Simulation summary

- Ti6O (space group P-31m), +2% biaxial strain in the (11-20) plane: WC near-Fermi-level density of states (DOS, window half-width ≈ 0.2 eV) 0.855 states/eV per atom
- RbIrF6 (space group No. 166): r²SCAN+rVV10 largest local magnetic moment (spin contribution) 1.067 μB